At the LAK ΔSCF on r²SCAN geometries level, a Ga atom (neighbours O at 1.85, 1.87 and 1.92 Å; H at 1.60 Å; nearest metal Ga at 2.97 Å; 1.6 Å from the defect) at interstitial H (charge -1; as H on metal; nearest metals Ga at 1.6 Å, Zn at 2.0 Å, Ga at 2.8 Å, In at 3.0 Å and Ga at 3.3 Å) in am-InGaZnO4 (remark: not checked against measurements; a learned potential made the glass; usually not the lowest form at this charge; includes a lasting rearrangement of the glass; without the cell's charged background, about 0.2 eV higher per unit of positive charge) shows a Ga 2p BE shift vs. mean Ga BE of the defect-free film of 0.02 eV.
At the rev-vdW-DF2//r²SCAN+rVV10 level, the reaction O-H* + O-Mg(C5H5)* → (O)2Mg* + CpH (later ligand exchange; following O-H* + MgCp2 → O-Mg(C5H5)* + CpH; the grafted Mg is bonded to one O and one OH of the surface) on OH-covered a-SiO2 with 4.1 OH nm⁻² (1.45 nm² cell) (remark: r2SCAN+rVV10 missed its lab check on barriers; one patch of a glass that a learned potential made) shows an activation energy barrier (Ea) of 0.48 eV, an energy barrier of the reverse surface reaction, from adsorbed products of 0.38 eV and an overall barrier height, largest energy difference between any state and a later, higher one, counting desorption of 1.31 eV.
According to harmonic transition-state theory on optB88-vdW//rev-vdW-DF2, the dissociation of adsorbed SiCl(CH3)3 into adsorbed Si(CH3)3 and Cl on Ru(0001) (remark: the same calculation in rev-vdW-DF2 missed its lab check on barriers) has a decadic logarithm of the forward rate coefficient in s⁻¹ at 200 °C of 5.4, a decadic logarithm of the forward rate coefficient in s⁻¹ at 300 °C of 6.6, a decadic logarithm of the forward rate coefficient in s⁻¹ at 400 °C of 7.4, a base-10 logarithm of the per-site reverse rate constant in s⁻¹ at 300 °C and unit coverages of -0.9 and a log10 of the reactive sticking coefficient at 300 °C of -2.8.